Relaxed structures from a DFT study of a recoiling Mo atom in MoS2; 2H polytype, bonded to 6 S, 150-atom cell at 0 K, at r2SCAN+rVV10's lattice, 24° from pointing at a bonded neighbour, on a line that passes 1.0 Å from the S atom 2.2 Å ahead

They can include metastable forms, forms that only their symmetry keeps from distorting, and reference structures, such as a clean host or a free molecule. Many lattices were held, and may come from another functional. Learned potentials proposed many of the starting structures, and made any amorphous part.

A supercell after a recoil (50 Mo and 100 S atoms), relaxed in r2SCAN:
150
Lattice="6.3464 5.4961 -12.4355 1.5866 8.2442 12.4355 15.8659 0 0" pbc="T T T"
S 11.293 6.356 -11.1
S 20.599 6.336 -10.997
S 14.366 6.392 -11.016
S 17.489 6.394 -10.992
Mo 9.676 7.278 -9.621
Mo 17.48 4.549 -9.451
Mo 8.028 4.578 -9.538
Mo 11.2 4.564 -9.504
Mo 14.342 4.556 -9.463
Mo 20.609 4.599 -9.463
Mo 12.771 7.307 -9.484
Mo 15.909 7.314 -9.445
Mo 19.059 7.294 -9.414
S 7.905 6.474 -8.267
S 6.424 3.735 -7.955
S 9.579 3.67 -7.967
S 11.152 6.404 -7.964
S 12.751 3.647 -7.92
S 15.908 3.631 -7.899
S 19.069 3.633 -7.906
S 14.324 6.39 -7.905
S 17.466 6.379 -7.889
S 20.61 6.383 -7.907
S 4.847 4.572 -4.831
S 8.028 4.566 -4.825
S 11.2 4.553 -4.802
S 14.359 4.56 -4.795
S 17.531 4.575 -4.785
S 6.423 7.315 -4.821
S 9.6 7.305 -4.822
S 12.781 7.303 -4.805
S 15.957 7.304 -4.784
S 19.103 7.312 -4.793
S 14.369 10.049 -4.806
S 8.01 10.062 -4.815
S 11.191 10.05 -4.82
S 17.535 10.058 -4.793
S 20.7 10.069 -4.796
Mo 3.276 3.644 -3.272
Mo 6.437 3.648 -3.278
Mo 9.606 3.647 -3.256
Mo 4.841 6.397 -3.264
Mo 8.014 6.394 -3.268
Mo 11.187 6.392 -3.258
Mo 6.428 9.143 -3.26
Mo 9.601 9.139 -3.266
Mo 12.776 9.138 -3.258
Mo 12.781 3.644 -3.231
Mo 15.944 3.653 -3.243
Mo 14.362 6.391 -3.24
Mo 17.535 6.399 -3.215
Mo 15.948 9.141 -3.239
Mo 19.121 9.144 -3.239
S 3.283 1.819 -1.727
S 6.441 1.818 -1.719
S 9.596 1.82 -1.695
S 12.77 1.82 -1.66
S 17.548 4.514 -1.666
S 4.862 4.564 -1.722
S 8.012 4.564 -1.714
S 11.181 4.568 -1.694
S 14.363 4.567 -1.681
S 6.431 7.308 -1.711
S 9.597 7.31 -1.712
S 12.767 7.312 -1.699
S 15.938 7.317 -1.678
S 19.136 7.316 -1.687
S 8.018 10.052 -1.708
S 11.187 10.056 -1.713
S 14.354 10.061 -1.7
S 17.533 10.061 -1.686
S 20.715 10.051 -1.691
S 16.038 1.848 -1.643
Mo 17.274 2.808 0.369
S 1.945 0.731 1.085
S 3.441 3.621 1.208
S 6.45 3.665 1.416
S 9.582 3.659 1.444
S 4.851 6.429 1.405
S 8.005 6.41 1.433
S 11.161 6.398 1.448
S 14.319 6.383 1.447
S 17.502 6.387 1.419
S 9.575 9.15 1.419
S 12.764 9.124 1.418
S 15.924 9.136 1.415
S 6.41 9.164 1.42
S 19.094 9.15 1.406
S 11.214 11.843 1.39
S 7.957 11.933 1.406
S 14.371 11.87 1.402
S 17.505 11.885 1.416
S 20.64 11.872 1.428
S 12.716 3.638 1.465
S 15.773 3.437 1.761
Mo 4.836 4.589 2.95
Mo 17.46 4.541 2.967
Mo 7.997 4.576 2.988
Mo 11.15 4.569 3.01
Mo 14.266 4.592 3.042
Mo 6.416 7.332 2.975
Mo 9.578 7.331 2.988
Mo 12.751 7.322 2.993
Mo 15.922 7.313 2.973
Mo 19.114 7.322 2.95
Mo 11.178 10.049 2.957
Mo 20.672 10.049 2.974
Mo 7.992 10.095 2.962
Mo 14.343 10.054 2.969
Mo 17.506 10.054 2.968
S 3.206 3.601 4.42
S 6.389 3.654 4.516
S 4.815 6.402 4.511
S 7.99 6.414 4.538
S 17.535 6.393 4.489
S 15.928 9.14 4.523
S 19.092 9.131 4.519
S 6.418 9.171 4.524
S 9.575 9.181 4.522
S 12.753 9.159 4.531
S 12.721 3.625 4.578
S 9.562 3.652 4.553
S 15.947 3.796 4.626
S 11.159 6.415 4.552
S 14.339 6.431 4.565
S 3.254 7.303 7.619
S 6.441 7.303 7.612
S 9.614 7.305 7.629
S 4.856 10.057 7.609
S 8.032 10.055 7.609
S 11.209 10.055 7.634
S 12.784 7.315 7.651
S 15.943 7.335 7.66
S 14.385 10.048 7.669
S 17.527 10.054 7.666
Mo 1.669 6.394 9.183
Mo 4.849 6.389 9.165
Mo 8.021 6.39 9.175
Mo 11.193 6.394 9.195
Mo 14.364 6.396 9.206
Mo 3.283 9.136 9.17
Mo 6.451 9.137 9.162
Mo 9.613 9.141 9.175
Mo 12.783 9.144 9.209
Mo 15.956 9.145 9.249
S 3.269 7.297 10.719
S 6.435 7.306 10.719
S 9.599 7.313 10.735
S 12.773 7.308 10.757
S 15.956 7.293 10.763
